freestanding HfO2 membrane with (011) faces and 8 cation layers, derived from the polar oIII polymorph (Pca2_1), polar c axis, +1.5% in-plane biaxial strain, unpassivated / r2SCAN+rVV10 (remark: not checked against measurements; it may have no barrier to the lower form; only metastable; the k-mesh can miss a band edge) / ionisation energy (polarization's positive face) 4.71 eV / ionisation energy (polarization's negative face) 6.43 eV / electron affinity (polarization's positive face) 1.83 eV / electron affinity (polarization's negative face) 3.55 eV / calculated band gap (counting any surface states) 2.88 eV
slab model of the tetragonal ZrO2 (001) surface (P42/nmc, free-standing, 12 cation layers), indexed with a = 3.6 Å, b = 3.6 Å, c = 5.2 Å, no adsorbates / r2SCAN+rVV10 (remark: the same calculation in HSE06 missed its lab check; the k-mesh can miss a band edge) / ionisation energy (from the bulk band edge, mean of both faces) 8.17 eV
substrate-free Hf0.5Zr0.5O2 film 4 cation layers thick, cut parallel to the (111) plane of the monoclinic P21/c crystal, alternating Hf and Zr planes, bare surfaces / HSE06 on r2SCAN+rVV10 geometries (remark: not checked against measurements; the k-mesh can miss a band edge) / ionisation energy (mean of both faces) 7.82 eV / electron affinity (mean of both faces) 2.38 eV / calculated band gap (counting any surface states) 5.45 eV